DFT results

Within r2SCAN+rVV10, the reaction Ge-H* + BuSH → Ge-SBu* + H2 (BuSH = butanethiol) on H-terminated Si0.5Ge0.5(100)-(2×1) (one H per dimer atom) (1.22 nm² surface unit cell) (remark: this method missed its lab check on barriers; one random arrangement of the alloy) is found to have a reaction barrier from the adsorbed state of 1.70 eV and a TS energy relative to separated reactants of 1.31 eV.
orthorhombic Nb2P5 (No. 62) was studied in RPBE//rev-vdW-DF2 (remark: not checked against measurements), where its formation free energy at 200 °C with harmonic phonons, referenced to solid Nb and black phosphorus equals -0.557 eV atom⁻¹, its formation free energy at 300 °C with harmonic phonons, referenced to solid Nb and black phosphorus equals -0.551 eV atom⁻¹ and its formation free energy at 400 °C with harmonic phonons, referenced to solid Nb and black phosphorus equals -0.546 eV atom⁻¹.
Within HSE06-D3(BJ)//r2SCAN+rVV10, the reaction N-H* + TiI4 → N-TiI3* + HI on amorphous Si3N4 with 4.3×10¹⁴ cm⁻² NH2 and 4.3×10¹⁴ cm⁻² NH (1.16 nm² surface unit cell) (remark: r2SCAN+rVV10 missed its lab check on barriers; its edge-sharing tetrahedra may be unusually reactive; one patch of a glass that a learned potential made; the slab has a lower form) is found to have a reaction barrier from the adsorbed state of 0.50 eV, a TS energy relative to separated reactants of -1.35 eV and a largest barrier from any local minimum along the path of 0.92 eV.
Within ωB97M-V//ωB97X-D3(BJ), gaseous Bi(SiH3)3 (name: tris(silyl)bismuth) is found to have a Bi 6p AO contribution to the ionized MO (vertical ionization) of 57 %, a Si 3p AO contribution to the ionized MO (vertical ionization) of 17 %, a H 1s AO contribution to the ionized MO (vertical ionization) of 12 %, a Bi 6s AO contribution to the ionized MO (vertical ionization) of 10 % and an RMS radius of the orbital vacated by vertical ionization of 2.1 Å.
the neutral complex [Mn(HPO4)(H2O)5] in water (octahedral, sextet, ligand bound by 1 phosphoryl O, protonated at phosphoryl O; ligand, in any protonation state: phosphate) was studied in B3LYP-D4/C-PCM with no outer waters, where its bond length from Mn to the ligand's phosphoryl O equals 2.086 Å, its shortest Mn–OH2 bond length equals 2.229 Å and its maximum Mn–O distance to coordinated water equals 2.262 Å.
Within r2SCAN ΔSCF on r2SCAN+rVV10 geometries, a C atom (bonded to 3 H and Hf, and to 2 Mo of the surface) of intact adsorbed HfCp2Me2 on pristine Mo(110) (surface coverage 0.89 nm⁻²) (remark: its lab check passed, but had no case like this; partly dissociated, with a bond stretched by over 18%; at best metastable, as a reacted form is lower) is found to have a C 1s core-level binding energy relative to E_F (calibrated against one experimental peak) of 284.52 eV.
Within optB88-vdW on rev-vdW-DF2 geometries, an ordered monolayer of the thiol C11H25NS (R-SH → RS* + ½ H2, R = 11-aminoundecyl) on bare Cu(111) (5.21 molecules per nm², 2 per cell) (remark: not checked against measurements; without the metal adatoms that real thiolates bind) is found to have an energy change per molecule on reaction of the gas with the uncoated surface (negative if energy is released) of -2.45 eV.
the reaction Ru(acac)3* → Ru(CH3C(O)CHC(CH2)O)(acac)2* + H* on Ru(0001) precovered with 12.6 Si per nm² (1.59 nm² cell, acac: acetylacetonate) was studied in r2SCAN+rVV10//rev-vdW-DF2 (remark: the same calculation in rev-vdW-DF2 missed its lab check on clean surfaces' barriers; the layer has a lower arrangement that the search missed; the barrier may be far too high, as the path may not begin at the reactant's lowest pose; the surface itself rearranges; the layer rearranges into a lower form than its reference; the search may have missed a lower arrangement of the layer; only an estimate, as no saddle converged; it binds differently on the clean surface), where its difference in gas-referenced transition-state energy between the covered and clean surfaces (covered − clean) equals 2.85 eV.
Within PBE0-D3(BJ)//ωB97X-D3(BJ), the gas-phase dissociation TiClBr2 → TiClBr + Br (remark: not checked against measurements) is found to have a bond dissociation energy (BDE) at 0 K of 3.79 eV.
Within r2SCAN + T-matrix and Boltzmann transport, a Li dopant on a Sn site in tetragonal rutile tin dioxide (charge state -3, free-carrier scattering neglected, directionally averaged) (remark: this method missed its lab check on dopants that give free carriers; the defect's scattering is probably a little low) is found to have a threshold defect concentration (10% decrease in lattice thermal conductivity κ_lat, 300 K) of 1.6e+19 cm⁻³ and a threshold defect concentration (50% decrease in lattice thermal conductivity κ_lat, 300 K) of 2.2e+20 cm⁻³.
HfN(100) slab with Hf/N termination and a CH3 adsorbate layer (1.03 nm² surface supercell) was studied in rev-vdW-DF2, where its Φ at 5.8 adsorbates per nm² equals 4.72 eV, its Bader net charge per adsorbed species (mean) at 5.8/nm² equals -0.56 e, its Φ at 7.8 adsorbates per nm² equals 4.98 eV, its Bader net charge per adsorbed species (mean) at 7.8/nm² equals -0.54 e, its Φ at 8.8 adsorbates per nm² equals 4.87 eV and its Bader net charge per adsorbed species (mean) at 8.8/nm² equals -0.54 e.
Within HSE06, a vacancy of P beside a vacancy of P across the layer in free-standing monolayer phosphorene (remark: such values missed their lab check) is found to have an acceptor ionization energy (-/0) of 1.77 eV, a transition level ε(-/0) measured down from the CBM of -0.17 eV and a vacuum-aligned ε(0/-1) of -3.69 eV.